First-principles data

Formula	Symmetry	Functional	Result
La3CoAlS7	P63	HSE06	theoretical direct gap Eg^dir 2.61 eV
FePd	P4/nmm	r²SCAN	electronic density of states at the Fermi level N(EF) 0.61 per eV per atom